Calculated properties

When the reaction CCHCHCCHCO* → CHCCHCHC* + CO* on Rh(211) is calculated with harmonic transition-state theory on RPBE//rev-vdW-DF2, the log10 of the forward rate coefficient in s⁻¹ at 200 °C is 9.0, the log10 of the forward rate coefficient in s⁻¹ at 300 °C is 9.8, the log10 of the forward rate coefficient in s⁻¹ at 400 °C is 10.4 and the common logarithm of the rate constant of the back reaction in s⁻¹ per site, at 300 °C and unit coverages is -1.0.
We ran harmonic transition-state theory on rev-vdW-DF2 on the elementary step H2* + O* → OH* + H* on tetragonal MoSi2(112) with Si termination (remark: this method missed its lab check on barriers; the surface itself rearranges) and found that its log10 of the forward rate constant in s⁻¹ at 200 °C, per site at unit coverages is 1.9, its log10 of the forward rate constant in s⁻¹ at 300 °C, per site at unit coverages is 3.2, its log10 of the forward rate constant in s⁻¹ at 400 °C, per site at unit coverages is 4.1 and its common logarithm of the rate constant of the back reaction in s⁻¹ per site, at 300 °C and unit coverages is -1.3.
When dissociation of adsorbed SiHOCH(CH3)2 into SiOCH(CH3)2* and H* on Si-terminated C54 TiSi2(111) is calculated with harmonic transition-state theory on r2SCAN+rVV10//rev-vdW-DF2 (remark: the same calculation in rev-vdW-DF2 missed its lab check on barriers), the log10 of the forward rate coefficient in s⁻¹ at 200 °C is 6.6, the log10 of the forward rate coefficient in s⁻¹ at 300 °C is 7.8, the log10 of the forward rate coefficient in s⁻¹ at 400 °C is 8.6 and the common logarithm of the rate constant of the back reaction in s⁻¹ per site, at 300 °C and unit coverages is 9.2.
When the decomposition of chemisorbed or physisorbed CH4 to surface-bound CH3 and H on Al/Sc-terminated Al3Sc(111) is calculated with harmonic transition-state theory on optB88-vdW//rev-vdW-DF2 (remark: the same calculation in rev-vdW-DF2 missed its lab check on barriers), the log10 of the forward rate coefficient in s⁻¹ at 200 °C is -1.1, the log10 of the forward rate coefficient in s⁻¹ at 300 °C is 1.1, the log10 of the forward rate coefficient in s⁻¹ at 400 °C is 2.7, the common logarithm of the rate constant of the back reaction in s⁻¹ per site, at 300 °C and unit coverages is 2.7 and the log10 of the reactive sticking probability at 300 °C is -10.3.
When the reaction MoO2F2* + H* → MoO2F* + HF* on Mo(110) precovered with 10.7 H per nm² (slab cell with a surface area of 1.12 nm²) is calculated with harmonic transition-state theory on RPBE//rev-vdW-DF2 (remark: the barrier may be too high, as the path starts above the reactants' lowest state; only an estimate, as no saddle converged; may be too fast, as any rise to the separated fragments isn't counted), the log10 of the forward rate constant in s⁻¹ at 200 °C, per site at unit coverages is -7.8, the log10 of the forward rate constant in s⁻¹ at 300 °C, per site at unit coverages is -4.0 and the log10 of the forward rate constant in s⁻¹ at 400 °C, per site at unit coverages is -1.4.
We ran harmonic transition-state theory on optB88-vdW//rev-vdW-DF2 on splitting of chemisorbed HCO into adsorbed CH and an oxygen adatom on Al-terminated θ-CuAl2(001) (remark: the same calculation in rev-vdW-DF2 missed its lab check on barriers) and found that its log10 of the forward rate coefficient in s⁻¹ at 200 °C is 8.0, its log10 of the forward rate coefficient in s⁻¹ at 300 °C is 8.9, its log10 of the forward rate coefficient in s⁻¹ at 400 °C is 9.6 and its common logarithm of the rate constant of the back reaction in s⁻¹ per site, at 300 °C and unit coverages is -9.3.
We ran harmonic transition-state theory on optB88-vdW//rev-vdW-DF2 on SiH3OC(CH3)(CHC(CH3)(O))* → SiH2OC(CH3)(CHC(CH3)(O))* + H* on Ir(211) (remark: the same calculation in rev-vdW-DF2 missed its lab check on barriers; a lower, chelated state may have been missed; it probably has a faster way to split; the saddle is mainly another motion than the bond's breaking) and found that its log10 of the forward rate coefficient in s⁻¹ at 200 °C is 9.9, its log10 of the forward rate coefficient in s⁻¹ at 300 °C is 10.2 and its log10 of the forward rate coefficient in s⁻¹ at 400 °C is 10.5.
We ran harmonic transition-state theory on r2SCAN+rVV10//rev-vdW-DF2 on the dissociation step *CCC(CH2)CO → *CH2CCC + *CO on the (10-15) facet of Ru (remark: the same calculation in rev-vdW-DF2 missed its lab check on barriers) and found that its log10 of the forward rate coefficient in s⁻¹ at 200 °C is 3.4, its log10 of the forward rate coefficient in s⁻¹ at 300 °C is 5.3, its log10 of the forward rate coefficient in s⁻¹ at 400 °C is 6.6 and its common logarithm of the rate constant of the back reaction in s⁻¹ per site, at 300 °C and unit coverages is 0.1.
We ran harmonic transition-state theory on r2SCAN+rVV10//rev-vdW-DF2 on the reaction CH3NH* → CH3N* + H* on Si-terminated NiSi2(111) (remark: the same calculation in rev-vdW-DF2 missed its lab check on barriers) and found that its log10 of the forward rate coefficient in s⁻¹ at 200 °C is -5.1, its log10 of the forward rate coefficient in s⁻¹ at 300 °C is -2.1, its log10 of the forward rate coefficient in s⁻¹ at 400 °C is 0.1 and its common logarithm of the rate constant of the back reaction in s⁻¹ per site, at 300 °C and unit coverages is 7.9.
When RuCl(CO)* → RuCl* + CO* on C-precovered, Al-terminated RuAl(100) (5.6 C/nm²) (slab cell with a surface area of 1.07 nm²) is calculated with harmonic transition-state theory on rev-vdW-DF2 (remark: this method missed its lab check on clean surfaces' barriers; the surface itself rearranges; the layer rearranges into a higher form than its reference, and a lower one may exist; the barrier may be too high, as the path starts above the reactants' lowest state; the barrier may be too low, as DFT didn't follow the whole path), the log10 of the forward rate coefficient in s⁻¹ at 200 °C is -3.1, the log10 of the forward rate coefficient in s⁻¹ at 300 °C is -0.3, the log10 of the forward rate coefficient in s⁻¹ at 400 °C is 1.6 and the common logarithm of the rate constant of the back reaction in s⁻¹ per site, at 300 °C and unit coverages is 1.8.
When the reaction AlH(CH3)2* → AlH(CH3)* + CH3* on Al/Ir-terminated IrAl(110) is calculated with harmonic transition-state theory on r2SCAN+rVV10//rev-vdW-DF2 (remark: the same calculation in rev-vdW-DF2 missed its lab check on barriers; a bond is so stretched that an adsorbate may be little more than its pieces; it probably has a faster way to split), the log10 of the forward rate coefficient in s⁻¹ at 200 °C is 8.9, the log10 of the forward rate coefficient in s⁻¹ at 300 °C is 9.4, the log10 of the forward rate coefficient in s⁻¹ at 400 °C is 9.7 and the common logarithm of the rate constant of the back reaction in s⁻¹ per site, at 300 °C and unit coverages is 5.5.
When the reaction CH3Cl* → CH3* + Cl* on Si-terminated CoSi2(111) is calculated with harmonic transition-state theory on RPBE//rev-vdW-DF2 (remark: the reactant is unbound in this method, so this means little), the log10 of the forward rate coefficient in s⁻¹ at 200 °C is -1.1, the log10 of the forward rate coefficient in s⁻¹ at 300 °C is 1.1 and the log10 of the forward rate coefficient in s⁻¹ at 400 °C is 2.7.